First-principles data

crystal & space group & case & method & remark & result \\
\hline
interstitial Be atom in organosilicate glass (SiCOH) with 25% CH$_2$ bridges & - & Fermi energy at midgap & r²SCAN+rVV10 on r²SCAN geometries & not checked against measurements; the glass is a bond-switching model; no lower charge was tried & thermodynamically stable charge state 0.00 e \\
In atom dissolved interstitially in amorphous In$_2$O$_3$ & - & Fermi energy at midgap & DD-PBE0 on r²SCAN geometries & not checked against measurements; a learned potential made the glass & thermodynamically stable charge state 3 e \\
InP & F-43m & substitutional Cu on the In site at the P core of the Lomer edge dislocation, Burgers vector 1/2⟨110⟩, line along ⟨110⟩, glide plane (001), core structure: 5/7 ring, one defect per 16.7 Å of line & HSE06 on r²SCAN geometries & not checked against measurements; the crystal between the cell's cores is strongly sheared & most stable charge state at the dislocation core with the Fermi level at mid-gap -1 e; lowest-formation-energy charge state in the bulk crystal, E$_F$ at midgap -2 e; ε(0/-1) − E$_{VBM}$ in the bulk 0.21 eV; ε(-1/-2) − E$_{VBM}$ in the bulk 0.65 eV \\
Si & Fd-3m & Si interstitial at the perfect 60° dislocation, Burgers vector 1/2⟨110⟩, line along ⟨110⟩, glide plane (111), core structure: glide set, with a 5/7 ring and its core atoms paired along the line, one defect per 15.4 Å of line & HSE06 on r²SCAN geometries & not checked against measurements & most stable charge state at the dislocation core with the Fermi level at mid-gap 0.00 e; lowest-formation-energy charge state in the bulk crystal, E$_F$ at midgap 2 e; ε(+2/+1) − E$_{VBM}$ in the bulk 0.70 eV; ε(+1/0) − E$_{VBM}$ in the bulk 0.76 eV; ε(0/-1) − E$_{VBM}$ in the bulk 0.96 eV \\
an extra Ir atom in amorphous Nb2O5 & - & Fermi level at mid-gap & r2SCAN & not checked against measurements; a learned potential made the glass & thermodynamically stable charge state 3 e \\
single In impurity atom in densified SiO$_2$ glass & - & Fermi energy at midgap & PBEsol on r²SCAN geometries & not checked against measurements; the glass is a bond-switching model & thermodynamically stable charge state 1 e \\
CdTe & F-43m & interstitial Na at the Te core of the Frank partial of interstitial type, Burgers vector 1/3⟨111⟩, line along ⟨110⟩, fault plane (111), lowest core structure found, one defect per 18.5 Å of line & HSE06 on r²SCAN geometries & not checked against measurements & most stable charge state at the dislocation core with the Fermi level at mid-gap 1 e; lowest-formation-energy charge state in the bulk crystal, E$_F$ at midgap 1 e \\
Pd atom dissolved interstitially in amorphous Si$_3$N$_4$ & - & Fermi energy at midgap & PBEsol on r²SCAN geometries & not checked against measurements; a learned potential made the glass; the guest binds to a flaw of the glass in some cells & thermodynamically stable charge state 0.00 e \\